Q: What does DFT (r2SCAN) give for LaC2AtO6 (C2/c)?
A: The electron effective mass at 6° from [101] is 2.9 m₀, the electron effective mass at 7° from [10−1] is 9.6 m₀ and the electron effective mass along b is 9.8 m₀.

Q: What does r2SCAN+U give for Ba2VSi2O8 (P4bm)?
A: The electron eff. mass (ab plane) is 38 m₀.

Task: estimate the r2SCAN+U result for LiNa2O4U (I4/mmm).
Answer: electron eff. mass (ab plane) 1.9 m₀

Q: What does r2SCAN+U give for Cl6K2RbU (R3)?
A: The electron eff. mass (ab plane) is 3.0 m₀ and the electron m* (∥ c) is 2.0 m₀.